Q: What does DFT-r2SCAN give for amorphous Ni50Zr50 with one added Ru atom (relaxed from the largest voids, site-averaged) (remark: a learned potential made the glass)?
A: The atoms-in-molecules (AIM) charge on Ru at the saddle of the easiest diffusion jump is -1.38 e, the Bader atomic volume of Ru at the saddle point of the lowest-barrier jump is 21.2 Å3, the local magnetic moment of Ru at the transition state of the lowest-barrier jump is 0.0 μB and the distance from Ru to its nearest atom at the easiest hop's saddle is 2.42 Å.

Task: estimate the scalar-relativistic CCSD(T) result for the isolated neutral O–Ta diatomic system (most stable electronic state found, E = 0 for the dissociated atoms) (remark: not checked against measurements).
Answer: interatomic potential at 0.5 Å 852.8 eV, interatomic potential at 0.6 Å 464.4 eV and interatomic potential at 0.7 Å 256.6 eV

Q: What does DFT-HSE06 give for an O vacancy holding two H in amorphous In-Zn oxide (In:Zn = 1:3) (mean over sites) (remark: a learned potential made the glass; not checked against measurements)?
A: The minimum one-step diffusion barrier for H hopping between metal neighbors in the 0 charge state is 0.60 eV.

Q: What does LAK on r2SCAN geometries give for an O atom (bonded to 2 Ga and 2 Zn; 2.60 Å from the defect) at an O vacancy holding one H (charge +1; as H on metal; the missing O was bonded to 3 Ga; nearest metals Ga at 1.9 Å, Ga at 2.4 Å, Ga at 2.6 Å, Ga at 3.0 Å and Zn at 3.3 Å) in amorphous Ga-Zn oxide (Ga:Zn = 2:1) (remark: such values missed their lab check; a learned potential made the glass; includes a lasting rearrangement of the glass)?
A: The ¹⁷O quadrupole coupling C_Q (eQV_zz/h) is 3.01 MHz.

Q: What does PBEsol (partly with r2SCAN force constants) + T-matrix and Boltzmann transport give for Cu at the In position (CuIn) in bixbyite In2O3 (space group Ia-3) (indium site of point symmetry S6, charge-neutral, total spin moment 2 μ_B per defect, defect density 1e20 cm⁻³) (remark: the same calculation in r2SCAN missed its lab check; leaves out scattering by the defect's spin or reorientation)?
A: The lattice thermal conductivity κ_L at 200 K is 20.6 W/mK, the lattice thermal conductivity κ_L at 400 K is 8.92 W/mK and the lattice thermal conductivity κ_L at 600 K is 5.95 W/mK.

Task: estimate the B3LYP-D4/C-PCM result for the first transition state in the aqueous cleavage of the Si-Si bond of SiH2(SiH3)-SiH3 (a cluster model of silicon) by HF2⁻ with NH4⁺ (3 further explicit waters, etchant at 1 mol/L, its parts already together, associative path; at this point: Si-F forms and 2 H transfers).
Answer: Si–Si distance to the leaving group 2.433 Å, imag. freq. (abs. value) 132 cm⁻¹, length of the forming Si–F bond 2.034 Å and angle between the incoming and leaving groups at the reaction center 177 deg

Task: estimate the ωB97M-V//ωB97X-D3(BJ) result for gaseous Ge(NH2)2 (name: diamidogermanium) (remark: an electronic state is unsure).
Answer: N 2p weight in the hole orbital created by vertical ionization 94 % and r_rms of the orbital vacated on vertical ionisation 1.7 Å

Q: What does ωB97M-V/C-PCM//B3LYP-D4 give for the breaking of the Ge-Si bond in a cluster model of SiGe, Ge(SiH3)(OH)2-SiH3, on reaction with H3PO4 in the aqueous phase (3 additional explicit waters, etchant concentration 1 mol/L, direct mechanism with no adduct formation, alternative to the lowest-energy path located) (remark: this method missed its lab check; ωB97M-V's barriers for Ge and SiGe are far above those from measured etch rates)?
A: The overall free-energy barrier ΔG‡ (25 °C, largest climb from the reactants or any earlier minimum) is 158.8 kJ mol⁻¹.

Q: What does r2SCAN-D4//ωB97X-D3(BJ) give for the gas-phase ligand-exchange reaction RuF5 + AlH3 → RuHF4 + AlH2F (remark: not checked against measurements)?
A: The reaction enthalpy ΔH_r (298 K) is -250.8 kJ mol⁻¹.

Task: estimate the binary-encounter-Bethe (BEB) theory on Hartree-Fock orbitals with an ωB97M-V threshold result for gaseous ZnEtF (name: ethylfluorozinc) (remark: not checked against measurements).
Answer: σ_max (total electron-impact ionization) 8.86 Å² and electron energy at which the ionization cross section peaks 89 eV

Q: What does r2SCAN+rVV10//rev-vdW-DF2 give for the reaction SiCl2N(C(CH3)(NCH(CH3)2))(CH(CH3)2)* → iPr-amd* + SiCl2* on Co/Si-terminated CoSi2(110) (iPr-amd: N,N'-diisopropylacetamidinate) (remark: not checked against measurements)?
A: The reaction energy with each species adsorbed separately is -0.30 eV.

Task: estimate the r2SCAN-D4/SMD//B3LYP-D4 result for the aqueous cleavage of the In-N bond of In(OH)2(H2O)-NH2 (a cluster model of InN) by HBr (3 further explicit waters, etchant at 1 mol/L, its parts already together, a path on which the metal first binds the new group) (remark: this method missed its lab check; the metal has fewer neighbors than in many solids, so may react far more easily than its film; the metal may hold too few waters; ωB97M-V's barriers on metals are below measured ones).
Answer: overall free-energy barrier ΔG‡ (25 °C, largest climb from the reactants or any earlier minimum) 38.8 kJ mol⁻¹ and log10(k_Eyring/s⁻¹) per bond at 25 °C with 1 mol/L pre-associated etchant 6.0

Q: What does r2SCAN+rVV10 give for Ru on Mo's site in free-standing monolayer 2H-MoS2 (remark: such values missed their lab check)?
A: The acceptor ionization energy (−/0) is 1.83 eV, the (−/0) charge transition level below the CBM is -0.07 eV and the vacuum-referenced (0/-1) charge transition level is -4.33 eV.

Task: estimate the scalar-relativistic CCSD(T) result for the isolated neutral P–Ba diatomic system (collision: head-on, energy: CM frame, electronic state: lowest found) (remark: not checked against measurements).
Answer: distance of closest approach at 1 eV 2.055 Å, distance of closest approach at 3 eV 1.926 Å, distance of closest approach at 30 eV 1.440 Å, distance of closest approach at 100 eV 1.136 Å and distance of closest approach at 300 eV 0.836 Å

Task: estimate the optB88-vdW//rev-vdW-DF2 result for SiI3N(C(CH3)(NCH(CH3)2))(CH(CH3)2)* dissociation to I* + SiI2N(C(CH3)(NCH(CH3)2))(CH(CH3)2)* over the nickel-terminated (100) facet of δ-Ni2Si (lattice constants b < a < c) (remark: not checked against measurements; a lower, chelated state may have been missed).
Answer: reaction energy with each species adsorbed separately -1.95 eV

Task: estimate the DD-PBE0 on HSE06 geometries result for As on Si's site next to Pt on Si's site in diamond cubic Si (space group Fd-3m) (charge -1, spin 1, about C3v symmetry) (remark: the ground state is unsure; sensitive to the k-mesh).
Answer: combined contribution of all arsenic atoms to the net spin magnetisation 0.03 electrons, combined contribution of all platinum atoms to the net spin magnetisation 0.43 electrons and combined contribution of all silicon atoms to the net spin magnetisation 1.54 electrons

Q: What does CCSD(T)//PBE0-D3(BJ) give for the gas-phase reaction SiEt4 + HF → SiEt3F + C2H6?
A: The ΔrH(298 K) is -150.5 kJ mol⁻¹.

Task: estimate the DFT-r2SCAN result for monoclinic (P21/c) ZrO2 with Yb on 6.25% of the cation sites and compensating vacancies on 1.56% of the O sites (stress-free, one quasi-random Zr30Yb2O63 cell) (remark: not checked against measurements).
Answer: shortest cell edge in the pseudocubic setting 5.170 Å, second-longest pseudocubic lattice parameter 5.235 Å and longest cell edge in the pseudocubic setting 5.339 Å

Q: What does PBEsol ΔSCF on r2SCAN+rVV10 geometries give for a C atom (bonded to H, 2 C and Hf; C-C 1.41 to 1.42 Å, C-Hf 2.53 Å; one of 5 alike) of intact adsorbed HfCp2Me2 on uncovered (110) face of molybdenum (at a coverage of 0.89/nm²) (remark: its lab check passed, but had no case like this; partly dissociated, with a bond stretched by over 18%; at best metastable, as a reacted form is lower)?
A: The Fermi-referenced C 1s XPS binding energy calibrated to a single measured peak is 284.99 eV.

Task: estimate the HSE06 on r2SCAN geometries result for a Ga atom (bonded to 4 O; 3.20 Å from the defect) at an O vacancy holding one H (charge +1; as H on metal; the missing O was bonded to 2 Ga and 1 Zn; nearest metals Ga at 2.0 Å, Ga at 2.0 Å, Zn at 2.9 Å, Ga at 3.2 Å and Ga at 3.3 Å) in amorphous phase of In-Ga-Zn-O with 1:3:2 cation stoichiometry (remark: such values missed their lab check; a learned potential made the glass).
Answer: C_Q (e²qQ/h) of ⁷¹Ga 21.7 MHz

Q: What does ωB97M(2)//PBE0-D3(BJ) give for the gas-phase reaction TaF4(NHtBu) → TaF4(NH2) + Me2C=CH2 (remark: not checked against measurements)?
A: The ΔrH(298 K) is 71.4 kJ mol⁻¹.

Q: What does ωB97M-V//ωB97X-D3(BJ) give for gaseous ScS (name: scandium monosulfide)?
A: The scandium 4s content of the orbital containing the added electron in the relaxed negative ion is 75 %, the scandium 3d content of the orbital containing the added electron in the relaxed negative ion is 9 %, the weight of the relaxed anion's excess-electron orbital outside the span of the occupied free-atom shells is 12 % and the r_rms of the extra electron's orbital in the relaxed anion is 2.3 Å.

Q: What does r2SCAN+rVV10 give for tetragonal (P42/nmc) HfO2 with Ca on 3.12% of the cation sites and compensating vacancies on 1.56% of the O sites (clamped to the polar phase's (001) plane at -3% biaxial strain, in its own lowest orientation, one quasi-random Hf31CaO63 cell) (remark: not checked against measurements)?
A: The computed energy gap (counting any defect levels) is 4.52 eV.

Task: estimate the r2SCAN+rVV10 result for a surface Zr atom (bonded to 6 O, and to O of the adsorbate; 1.7 Å below the adsorbate-free surface's top heavy atom) beside intact adsorbed MeOH on hydroxylated monoclinic ZrO2(-111) surface (4.5 bridging OH/nm²) (at a coverage of 0.75/nm²) (remark: a bond of the surface opens).
Answer: smallest bonded Zr–O distance 2.08 Å, longest Zr–O bond 2.24 Å and interatomic distance of the Zr-O bond (substrate to adsorbate) 2.23 Å